Calculated properties

According to DD-RSH-CAM, Te vacancy in Cu2ZnSiTe2S2 (space group C2) has a charge-state transition level (0/+2) referenced to the VBM of 0.32 eV and a charge-state transition level (0/+2) under the CBM of 1.80 eV.
At the DD-RSH-CAM level, hydrogen in an interstitial position in cubic Bi$_{12}$SnO$_{20}$ (space group I23) shows a charge-state transition level (-1/+1) referenced to the VBM of 3.59 eV and a charge-state transition level (-1/+1) under the CBM of 0.56 eV.
According to HSE06, a lithium-on-zinc substitution next to a magnesium-on-zinc substitution in monoclinic InGaZnO$_{4}$ (space group P2/m) (ordered mixed crystal) has a charge-state transition level (0/+1) referenced to the VBM of 0.28 eV, a charge-state transition level (0/+1) under the CBM of 2.70 eV, a charge-state transition level (-1/0) referenced to the VBM of 0.59 eV and a charge-state transition level (-1/0) under the CBM of 2.39 eV.
At the HSE06 level, an aluminum-on-germanium substitution in monoclinic BaGa$_{2}$Ge$_{2}$O$_{8}$ (space group P2$_{1}$/c) (reduced coordinates (0.06, 0.08, 0.74), position 4e) (remark: further charges may be stable) shows a charge-state transition level (-1/0) referenced to the VBM of 1.34 eV and a charge-state transition level (-1/0) under the CBM of 3.98 eV.
According to HSE06, a sulfur-on-nitrogen substitution in tetragonal MgZrN$_{2}$ (space group I4$_{1}$/amd) has a charge-state transition level (0/+1) referenced to the VBM of 1.60 eV and a charge-state transition level (0/+1) under the CBM of 0.00 eV.
According to r2SCAN with HSE06 band edges, a native calcium interstitial in orthorhombic CaTi$_{2}$O$_{5}$ (space group Pbam) (remark: further charges may be stable) has a charge-state transition level (+1/+2) referenced to the VBM of 3.59 eV and a charge-state transition level (+1/+2) under the CBM of 0.70 eV.
At the r2SCAN with HSE06 band edges level, fluorine on the oxygen site in orthorhombic BaCa$_{2}$(CO$_{3}$)$_{2}$F$_{2}$ (space group Cmcm) (16h position, fractional coordinates 0.2, 0.16, 0.13) shows a charge-state transition level (-1/+1) referenced to the VBM of 3.56 eV and a charge-state transition level (-1/+1) under the CBM of 3.22 eV.
According to HSE06, Co on Ca's site in Ca6Bi2AsP (space group P21/c) (site 4e at 0.14 0.04 0.25) has a charge-state transition level (0/+1) referenced to the VBM of 0.12 eV, a charge-state transition level (0/+1) under the CBM of 1.25 eV, a charge-state transition level (-1/0) referenced to the VBM of 1.13 eV and a charge-state transition level (-1/0) under the CBM of 0.24 eV.
According to r2SCAN+rVV10 with HSE06 band edges, an oxygen-on-antimony substitution in tetragonal ordered Ga$_{0.5}$Al$_{0.5}$Sb (space group I$\bar{4}$2d) (remark: further charges may be stable) has a charge-state transition level (-1/+1) referenced to the VBM of 0.49 eV, a charge-state transition level (-1/+1) under the CBM of 0.93 eV, a charge-state transition level (-2/-1) referenced to the VBM of 1.08 eV, a charge-state transition level (-2/-1) under the CBM of 0.33 eV, a charge-state transition level (-3/-2) referenced to the VBM of 1.33 eV and a charge-state transition level (-3/-2) under the CBM of 0.09 eV.
At the DD-RSH-CAM level, a holmium-on-cesium substitution in monoclinic Cs$_{2}$I$_{4}$O$_{11}$ (space group P2$_{1}$/c) (reduced coordinates (0.37, 0.25, 0.43), position 4e) (remark: further charges may be stable; 4f levels left out) shows a charge-state transition level (0/+2) referenced to the VBM of 3.31 eV and a charge-state transition level (0/+2) under the CBM of 2.56 eV.
At the r2SCAN with HSE06 band edges level, Sc vacancy in CaSc2S4 (space group Pnma) (site 4c at 0.06 0.25 0.39) (remark: further charges may be stable) shows a charge-state transition level (-1/+1) referenced to the VBM of 0.61 eV, a charge-state transition level (-1/+1) under the CBM of 1.66 eV, a charge-state transition level (-3/-1) referenced to the VBM of 0.96 eV and a charge-state transition level (-3/-1) under the CBM of 1.30 eV.
According to HSE06, As vacancy in AuGeAs (space group C2) (remark: further charges may be stable) has a charge-state transition level (0/+1) referenced to the VBM of 0.45 eV and a charge-state transition level (0/+1) under the CBM of 0.00 eV.
At the r2SCAN with HSE06 band edges level, a promethium-on-hafnium substitution in monoclinic HfMo$_{2}$O$_{8}$ (space group C2/c) (remark: 4f levels left out) shows a charge-state transition level (-1/0) referenced to the VBM of 1.01 eV and a charge-state transition level (-1/0) under the CBM of 3.37 eV.
According to r2SCAN with HSE06 band edges, an oxygen-on-antimony substitution in half-Heusler TaRuSb (remark: further charges may be stable) has a charge-state transition level (-1/0) referenced to the VBM of 0.58 eV, a charge-state transition level (-1/0) under the CBM of 0.72 eV, a charge-state transition level (-3/-1) referenced to the VBM of 1.09 eV and a charge-state transition level (-3/-1) under the CBM of 0.20 eV.
At the HSE06 level, a lithium-on-zinc substitution in monoclinic AgZnInTe$_{3}$ (space group Cm) shows a charge-state transition level (-1/0) referenced to the VBM of 0.03 eV and a charge-state transition level (-1/0) under the CBM of 0.99 eV.
According to HSE06, a nitrogen-on-oxygen substitution in monoclinic GaVO$_{4}$ (space group C2/m) (4i site at (0.14, 0, 1.0)) has a charge-state transition level (+2/+3) referenced to the VBM of 1.46 eV and a charge-state transition level (+2/+3) under the CBM of 2.25 eV.
At the HSE06 level, an oxygen-on-nitrogen substitution in cubic antiperovskite Ca$_{3}$BiN shows a charge-state transition level (0/+1) referenced to the VBM of 1.05 eV and a charge-state transition level (0/+1) under the CBM of 0.00 eV.
According to r2SCAN with HSE06 band edges, a phosphorus-on-silicon substitution in tetragonal Cu$_{2}$BeSiS$_{4}$ (space group I$\bar{4}$2m) has a charge-state transition level (0/+1) referenced to the VBM of 1.20 eV, a charge-state transition level (0/+1) under the CBM of 1.51 eV, a charge-state transition level (-1/0) referenced to the VBM of 1.44 eV, a charge-state transition level (-1/0) under the CBM of 1.27 eV, a charge-state transition level (-2/-1) referenced to the VBM of 2.58 eV and a charge-state transition level (-2/-1) under the CBM of 0.13 eV.
At the r2SCAN with HSE06 band edges level, an antimony-on-selenium substitution in enargite-type Cu$_{3}$PSe$_{4}$ (site multiplicity 4, Wyckoff letter b, coordinates 0.24, 0.66, 0.62) shows a charge-state transition level (-1/0) referenced to the VBM of 0.18 eV and a charge-state transition level (-1/0) under the CBM of 0.88 eV.
According to HSE06, aluminum in an interstitial position in baddeleyite-type HfO$_{2}$ has a charge-state transition level (+1/+3) referenced to the VBM of 4.38 eV and a charge-state transition level (+1/+3) under the CBM of 1.34 eV.
At the HSE06 level, Se on Sb's site in RhSb2 (space group P21/c) (site 4e at 0.16 0.14 0.83) shows a charge-state transition level (0/+1) referenced to the VBM of 0.12 eV and a charge-state transition level (0/+1) under the CBM of 0.00 eV.
According to HSE06, Ge on Si's site next to interstitial F in diamond cubic Si (space group Fd-3m) has a charge-state transition level (-1/+1) referenced to the VBM of 0.77 eV and a charge-state transition level (-1/+1) under the CBM of 0.37 eV.
At the r2SCAN+rVV10 with HSE06 band edges level, a magnesium-on-aluminum substitution in CuAu-ordered In$_{0.5}$Al$_{0.5}$As (space group P$\bar{4}$m2) shows a charge-state transition level (-1/0) referenced to the VBM of 0.04 eV and a charge-state transition level (-1/0) under the CBM of 1.49 eV.
At the r2SCAN with HSE06 band edges level, a vacancy on the silver sublattice in monoclinic AgGeSbO$_{5}$ (space group C2/c) (remark: further charges may be stable) shows a charge-state transition level (-1/0) referenced to the VBM of 1.04 eV and a charge-state transition level (-1/0) under the CBM of 1.06 eV.
At the HSE06 level, a vacancy on the oxygen sublattice in quartz-type BAsO$_{4}$ (space group P3$_{1}$21) (Wyckoff position 6c at (0.13, 0.72, 0.29)) shows a charge-state transition level (0/+2) referenced to the VBM of 2.37 eV and a charge-state transition level (0/+2) under the CBM of 4.20 eV.
According to r2SCAN+rVV10 with HSE06 band edges, selenium on the cadmium site in monoclinic HgCd$_{2}$Se$_{3}$ (space group Cc) (4a (0.5, 0.08, 0.5)) (remark: further charges may be stable) has a charge-state transition level (+1/+2) referenced to the VBM of 0.16 eV, a charge-state transition level (+1/+2) under the CBM of 0.77 eV, a charge-state transition level (0/+1) referenced to the VBM of 0.43 eV and a charge-state transition level (0/+1) under the CBM of 0.50 eV.
According to HSE06, a chlorine-on-oxygen substitution in tetragonal SrCrO$_{4}$ (space group I4$_{1}$/a) (remark: further charges may be stable) has a charge-state transition level (0/+1) referenced to the VBM of 1.78 eV and a charge-state transition level (0/+1) under the CBM of 2.07 eV.
According to r2SCAN+rVV10 with HSE06 band edges, a native selenium interstitial in orthorhombic Cd$_{2}$ZnSe$_{3}$ (space group Imm2) has a charge-state transition level (+1/+2) referenced to the VBM of 0.07 eV, a charge-state transition level (+1/+2) under the CBM of 1.64 eV, a charge-state transition level (0/+1) referenced to the VBM of 0.25 eV and a charge-state transition level (0/+1) under the CBM of 1.46 eV.
According to r2SCAN with HSE06 band edges, a nitrogen-on-oxygen substitution in majindeite (Mg$_{2}$Mo$_{3}$O$_{8}$) (Wyck. 2b, frac. coords. 1/3 2/3 0.82) has a charge-state transition level (0/+1) referenced to the VBM of 0.77 eV, a charge-state transition level (0/+1) under the CBM of 1.13 eV, a charge-state transition level (-1/0) referenced to the VBM of 1.03 eV and a charge-state transition level (-1/0) under the CBM of 0.87 eV.
According to r2SCAN+rVV10 with HSE06 band edges, an antimony-on-tellurium substitution in monoclinic PtTeSe$_{4}$ (space group C2/m) (remark: further charges may be stable) has a charge-state transition level (0/+1) referenced to the VBM of 0.10 eV and a charge-state transition level (0/+1) under the CBM of 0.33 eV.
According to r2SCAN+rVV10 with HSE06 band edges, Tl vacancy in Rb3Tl2I5 (space group C2/m) (remark: further charges may be stable) has a charge-state transition level (-1/0) referenced to the VBM of 0.85 eV and a charge-state transition level (-1/0) under the CBM of 2.95 eV.
According to r2SCAN with HSE06 band edges, arsenic in an interstitial position in beta-Si$_{3}$N$_{4}$ (remark: further charges may be stable) has a charge-state transition level (-1/0) referenced to the VBM of 3.35 eV, a charge-state transition level (-1/0) under the CBM of 2.42 eV, a charge-state transition level (-3/-1) referenced to the VBM of 4.48 eV and a charge-state transition level (-3/-1) under the CBM of 1.29 eV.